Calculated properties

Formula  Case  Functional  Remark  Result
non-crystalline Ga₂O₃  Ga atom (bonded to 4 O; 3.84 Å from the defect) at an O vacancy holding one H (charge -1; as H on metal; the missing O was bonded to 3 Ga; nearest metals Ga at 1.7 Å, Ga at 1.9 Å, Ga at 2.1 Å, Ga at 3.1 Å and Ga at 3.3 Å)  LAK on r²SCAN geometries  such values missed their lab check; a learned potential made the glass; metals trap two of the electrons; includes a lasting rearrangement of the glass  quadrupole coupling C_Q of ⁷¹Ga 22.9 MHz
amorphous ternary oxide containing indium and gallium in a mole ratio of 1 to 5  Ga atom (bonded to 5 O; 3.57 Å from the defect) at an O vacancy with one H 2.8 Å away (charge -1; as H on metal; the missing O was bonded to 3 Ga; the metals nearest to the vacant site are Ga at 1.5 Å, Ga at 1.7 Å, Ga at 2.2 Å, Ga at 3.2 Å and Ga at 3.3 Å)  r2SCAN meta-GGA  such values missed their lab check; a learned potential made the glass; metals trap two of the electrons, and in HSE06 such forms are almost never as stable as charge +1  quadrupole coupling C_Q of ⁷¹Ga -21.1 MHz; field-gradient asymmetry η 0.82